Calculated properties

amorphous Si3N4 with 4.3 NH2 and 4.3 NH per nm², (benzene)(1,3-cyclohexadiene)ruthenium adsorbed on a full inhibitor layer of acetylacetone (enol) (bound by Hacac + NH2* → C5H7O2* + NH3; 3.4 per nm²), 1.16 nm² cell
functional: transition-state theory on HSE06-D3(BJ)//r2SCAN+rVV10
remark: not checked against measurements; one patch of a glass that a learned potential made; the slab has a lower form; with estimated vibrations
log10 of the molecular desorption rate constant in s⁻¹ at 150 °C: 11.6
log10 of the molecular desorption rate constant in s⁻¹ at 250 °C: 12.8

non-crystalline SiO2 with 4.1 surface OH groups per square nanometer, Mo(CO)6 adsorbed on a full inhibitor layer of butyl(dimethylamino)dimethylsilane (bound by SiMe2(nBu)(NMe2) + H* → SiC6H15* + C2H7N; 2.1 per nm²), cell footprint 1.45 nm²
functional: transition-state theory on ωB97M-V//r2SCAN+rVV10
remark: not checked against measurements; one patch of a glass that a learned potential made; the slab has a lower form; with estimated vibrations
log10 of the molecular desorption rate constant in s⁻¹ at 150 °C: 12.0
log10 of the molecular desorption rate constant in s⁻¹ at 250 °C: 12.8

clean ruthenium (0001) surface, bis(2,4-dimethylpentadienyl)ruthenium adsorbed on a full inhibitor layer of bis(dimethylamino)dimethylsilane (bound by SiMe2(NMe2)2 → SiC6H17N2* + ½ H2; 1.9 per nm²), cell footprint 1.57 nm²
functional: transition-state theory on rev-vdW-DF2//r2SCAN+rVV10
remark: not checked against measurements; with estimated vibrations
log10 of the molecular desorption rate constant in s⁻¹ at 150 °C: 12.5

clean tungsten (110) surface, tetrakis(tert-butoxo)hafnium adsorbed on a full inhibitor layer of (dimethylamino)trimethylsilane (bound by SiMe3(NMe2) → SiC5H14N* + ½ H2; 2.0 per nm²), cell footprint 1.48 nm²
functional: transition-state theory on r2SCAN+rVV10
remark: not checked against measurements; with estimated vibrations
log10 of the molecular desorption rate constant in s⁻¹ at 150 °C: 12.9

clean TiN (100) facet, (2,4-dimethylpentadienyl)(ethylcyclopentadienyl)ruthenium adsorbed on a full inhibitor layer of pyridine (bound by pyridine → C5H4N* + ½ H2; 4.5 per nm²), less one molecule per cell,, cell footprint 1.78 nm²
functional: transition-state theory on optB88-vdW//r2SCAN+rVV10
remark: not checked against measurements; its electronic state is in doubt; with estimated vibrations
log10 of the molecular desorption rate constant in s⁻¹ at 150 °C: 9.8
log10 of the molecular desorption rate constant in s⁻¹ at 250 °C: 11.6
log10 of the molecular desorption rate constant in s⁻¹ at 350 °C: 12.8